| Compound | Space group | System | Method | Remark | Highest Γ-point phonon frequency [cm⁻¹] |
|---|---|---|---|---|---|
| Nb2V2Si4As3P | I4mm | - | GGA-PBEsol | without LO-TO splitting | 524 |
| Mo3Hg intermetallic | Pm-3n, #223 | - | PET-OMat-S (machine-learned potential) | without LO-TO splitting | 196 |
| Sc3Cu2Ag3 intermetallic | P-62m, #189 | - | SevenNet-l3i5 (machine-learned potential) | without LO-TO splitting | 216 |
| La2CoAlO6 | R-3 | - | MACE-MPA-0 (machine-learned potential) | without LO-TO splitting | 515 |
| vacancy-ordered double perovskite Rb2PtCl6 | - | biaxially strained by -0.5% in the (001) plane | GGA-PBEsol | without LO-TO splitting | 339 |
| ordered InTe0.5Se0.5 | P-6m2, #187 | - | HSE06+D3 | without LO-TO splitting | 216 |
| Cs4NiO4 | C2/m | - | PET-OMat-S (machine-learned potential) | doubtful: it relaxed to a cell whose proportions differ from the given one's by over 8%; without LO-TO splitting | 546 |
| V3Co2 intermetallic | P4/mmm, #123 | - | PET-OMat-S (machine-learned potential) | without LO-TO splitting | 316 |
| palladium selenide Pd3Se4 | Fd-3m, #227 | - | HSE | without LO-TO splitting | 249 |
| Co4IrAl5 intermetallic | P4/mmm, #123 | - | MACE-MPA-0 (machine-learned potential) | without LO-TO splitting | 377 |
| Ca8Co | Fm-3m | - | GGA-PBEsol | without LO-TO splitting | 199 |
| LaAu2Hg2 intermetallic | I4/mmm, #139 | - | HSE | without LO-TO splitting | 148 |
| PtSn3S6Se2 | C2, #5 | - | SevenNet-l3i5 (machine-learned potential) | without LO-TO splitting | 304 |
| CaSiCl6 | Fm-3m, #225 | - | PET-MAD-S 1.6 (machine-learned potential) | without LO-TO splitting | 380 |
| silver rhodium selenide AgRhSe2 | R-3m, #166 | - | MACE-MPA-0 (machine-learned potential) | without LO-TO splitting | 166 |
| CdScRhPt intermetallic | F-43m, #216 | - | HSE | without LO-TO splitting | 225 |